DFT results

| Compound | Case | Method | Remark | Change in ionisation energy from the bare film (from the bulk band edge, mean of both faces) [eV] |
|---|---|---|---|---|
| m-HfO2 (100) slab in vacuum (P21/c, 6 cation layers) | with 2 HCl taken up on each face per 27 Å² cell | one-shot HSE06 on r2SCAN+rVV10 orbitals and geometries | not checked against measurements; sensitive to the arrangement of H | 0.69 |
| a free-standing (010) film of 6 cation layers cut from monoclinic (P21/c) ZrO2 | with 1 HF taken up on each face per 27 Å² cell | one-shot HSE06 on r2SCAN+rVV10 orbitals and geometries | not checked against measurements; sensitive to the arrangement of H | -0.24 |
| free-standing α-Al2O3(01-12) slab (corundum, R-3c) with 8 cation layers | indexed on a 4.8 × 4.8 × 13.0 Å cell, with 1 HF taken up on each face per 24 Å² cell | one-shot HSE06 on r2SCAN+rVV10 orbitals and geometries | not checked against measurements; sensitive to the arrangement of H | 1.41 |
| Pbcn Hf0.5Zr0.5O2 (010) slab in vacuum (6 cation layers) | indexed on a 4.9 × 5.7 × 5.2 Å cell, Hf and Zr in alternate planes, with 1 H2O taken up on each face per 26 Å² cell | one-shot HSE06 on r2SCAN+rVV10 orbitals and geometries | not checked against measurements; it may have no barrier to the lower form; sensitive to the arrangement of H; only metastable | -0.19 |
| free-standing α-Ga2O3(01-12) slab (corundum, R-3c) with 8 cation layers | indexed on a 5.0 × 5.0 × 13.4 Å cell, with 3 H2O taken up on each face per 27 Å² cell | one-shot HSE06 on r2SCAN+rVV10 orbitals and geometries | not checked against measurements; some molecules are loosely bound and turn easily; sensitive to the arrangement of H | 1.02 |